Calculated properties

Pt-Cu-Al compound Pt<sub>3</sub>Cu<sub>4</sub>Al (No. 160), Mn<sub>Cu</sub> defect (site 4 of 4), 25% Mn by DFT-LDA => density of states within about 0.4 eV of the Fermi level 0.729 states/eV per atom, spin polarisation near the Fermi level 8.51 %, net spin moment of the cell 3.224 μB, largest spin moment on one atom 2.997 μB
Hf-Pd-Ni-Al compound HfPdNiAl (No. 187), neutral Al<sub>Pd</sub> defect, 32-atom cell by optB88-vdW => density of states within about 0.4 eV of the Fermi level 0.529 states/eV per atom
platinum silicide PtSi<sub>2</sub> (No. 225), Zn<sub>Pt</sub> defect, 1 in 16 by DFT-LDA => density of states within about 0.4 eV of the Fermi level 0.351 states/eV per atom
La-Y-Sn compound La<sub>3</sub>Y<sub>2</sub>Sn<sub>3</sub> (No. 193), neutral Y<sub>Sn</sub> defect, 32-atom cell by DFT (PBEsol) => density of states within about 0.4 eV of the Fermi level 1.063 states/eV per atom
Ti-Ta-W-Mo compound TiTaWMo (No. 216), neutral Mo<sub>W</sub> defect, 32-atom cell by HISS => density of states within about 0.4 eV of the Fermi level 0.984 states/eV per atom
TbAl2 (Fd-3m), Y substituting for Tb, 12.5% Y by r2SCAN+SOC => density of states within about 0.4 eV of the Fermi level 0.780 states/eV per atom, net spin moment of the cell 44.93 μB, largest spin moment on one atom 5.981 μB, largest orbital moment on one atom, in size 0.651 μB
ZrGe (Pnma), Hf substituting for Zr, 1 in 16 by DFT (r2SCAN) (remark: doubtful: the average over energy may be far from the value at the Fermi level itself, and can even change the other way) => density of states within about 0.4 eV of the Fermi level 0.289 states/eV per atom
indium copper manganese sulfide In<sub>2</sub>CuMnS<sub>4</sub> (No. 121), Tl<sub>In</sub> defect, 1 in 8 by vdW-DF2 (remark: doubtful: the cells may differ in a second way, such as a distortion that only some of them made, so their differences needn't come from the stated change) => density of states within about 0.4 eV of the Fermi level 0.267 states/eV per atom, spin polarisation near the Fermi level -47.34 %, net spin moment of the cell 18.79 μB
platinum cobalt oxide PtCoO<sub>2</sub> (No. 166), As<sub>Co</sub> defect, 1 in 7 by DFT (PBEsol) => density of states within about 0.4 eV of the Fermi level 0.459 states/eV per atom
palladium platinum silicide PdPt<sub>3</sub>Si<sub>4</sub> (No. 6) by DFT-LDA => density of states within about 0.4 eV of the Fermi level 0.261 states/eV per atom
In<sub>5</sub>NAs<sub>3</sub>Sb (No. 160), Si<sub>Sb</sub> defect, 1 in 4 by DFT (PBEsol) (remark: doubtful) => density of states within about 0.4 eV of the Fermi level 0.151 states/eV per atom
Ag5CuSn2 (Fmm2) by DFT (r2SCAN) => density of states within about 0.4 eV of the Fermi level 0.264 states/eV per atom